First-principles data

With r²SCAN, we obtain for TaTiRu4Rh2 (P4/mmm) a resistivity ρ at 300 K of 17.2 micro-ohm cm.
Calculations on SiGe7 (R3) with PET-OMat-S (machine-learned potential) yield a frequency of the highest optical mode at Γ in the computed cell of 332.4 cm⁻¹ and a ΔE_mix vs. Ia-3 Si and Ia-3 Ge of 12.55 meV atom⁻¹.
Calculations on Zr2Au (I4/mcm) with r2SCAN+SOC (remark: doubtful: it includes the strain energy of another functional's geometry) yield a formation energy from the elements of -0.45 eV atom⁻¹.
With PET-MAD-S 1.6 (machine-learned potential), we obtain for Ti2GaAl3 (R-3m) an incompressibility of 107 GPa.
Calculations on Rb2CdCl2Br2 (I4/mmm) with r²SCAN yield a mean atomic volume of 33.4 Å³/atom.
With LDA, we obtain for NiSe2 (P-3m1) a calculated band gap E_g of 0.00 eV.
With PET-OMAD-S (machine-learned potential), we obtain for K4SSe (R-3m) a lowest Γ-point phonon frequency excluding acoustic modes (imaginary reported as negative) of 61.52 cm⁻¹, an isotropic average of the lattice thermal conductivity tensor at room temperature of 1.799 W/(m K), an in-plane (⊥ c) lattice thermal conductivity at room temperature of 1.816 W/(m K), a κ_L,c(300 K) of 1.763 W/(m K) and an average lattice thermal conductivity of the isotopically pure crystal at room temperature of 1.808 W/(m K).
Calculations on Sr2AgAs (R-3m) with B1WC yield a calculated band gap E_g of 0.99 eV.
With SevenNet-l3i5+D3(BJ) (machine-learned potential), we obtain for YAlCO (R-3m) an incompressibility of 163 GPa.
Calculations on Zr3IrNi2Zn3 (P-62m) with r²SCAN yield a formation energy from the elements of -0.50 eV atom⁻¹.
With evGW@r2SCAN, we obtain for elpasolite Cs2LiLaCl6 a calculated minimum direct band gap of 8.617 eV.
With MGGAC, we obtain for KNbS2 (P-6m2) a directionally averaged hole effective mass (harmonic mean) of 0.576 m_0.
With TASK, we obtain for La2LuAlO6 (P21/c) (remark: doubtful) an electron effective mass m* of 4.24 m_0.
Calculations on Zr3TiBi2Sb2 (P3m1) with r2SCAN+SOC yield a mean atomic volume of 24.9 Å³/atom.
With rVV10, we obtain for ZrTi2Se3H3I3 (Cm) (remark: doubtful) an electron effective mass m* of 1.05 m_0.
With PBEsol, we obtain for MgCdSSe (P3m1) (remark: without LO-TO splitting) a highest optical phonon frequency at Γ of 311 cm⁻¹.
With PBEsol, we obtain for SrFeCoSi2 (I-4m2) an incompressibility of 87 GPa.
Calculations on H5NBr2 (Imm2) (under an applied pressure of 2 GPa) with r2SCAN+D3(BJ) (remark: without LO-TO splitting) yield a highest optical phonon frequency at Γ of 3264 cm⁻¹.
Calculations on GaAl4AsSb4 (R3m) with PET-MAD-S 1.6 (machine-learned potential) yield a mean atomic volume of 28.2 Å³/atom.
With revTPSS, we obtain for Hf2MoPd (P4/mmm) a formation energy from the elements of -0.46 eV atom⁻¹.
Calculations on Zr3TaN (Pm-3m) with HSE06 yield a calculated band gap E_g of 0.00 eV.
Calculations on Sc4Zn3CuSn4 (Imm2) with PBEsol (remark: without LO-TO splitting) yield a highest optical phonon frequency at Γ of 237 cm⁻¹.
Calculations on SiS2F5 (C2/m) (in the SiSe2F5 lattice) with rVV10 yield a density of states within about 0.2 eV of the Fermi energy of 0.195 states/eV per atom.
With HSE06+D3(BJ), we obtain for Cu2VTe3S (Cm) a density of states within about 0.4 eV of the Fermi energy of 0.343 states/eV per atom and a mixing energy relative to Cu2VS4 and Cu2VTe4 in the P-42m structure of -22.26 meV atom⁻¹.